Computed values

Q: What does PBE give for a sheet of In2SeS (remark: doubtful)?
A: The electron affinity is 4.92 eV.

Q: What does PET-OMAD-S (machine-learned potential) give for RuCuAl4 in P4/mmm?
A: The incompressibility is 110 GPa.

Q: What does GFN1-xTB (tight binding) give for Ga4P3As in P-4m2?
A: The lowest zone-center optical phonon frequency (negative if imaginary) is 65.73 cm^-1.

Q: What does MACE-MPA-0 (machine-learned potential) give for TiTeO4 in Cmmm?
A: The incompressibility is 167 GPa.